Computed values

Q: What does PBEsol on HSE06 geometries give for N on the O site complexed with Mg on the Zr site (N_O–Mg_Zr) in m-zirconium(IV) oxide (S = 1/2 center of charge 0 and roughly C1 symmetry, on the O site coordinated by 3 Zr at 2.09 Å on average)?
A: The summed spin population Σρ(Mg) is 0.01 electrons, the summed spin population Σρ(N) is 0.63 electrons, the summed spin population Σρ(O) is 0.34 electrons and the summed spin population Σρ(Zr) is 0.02 electrons.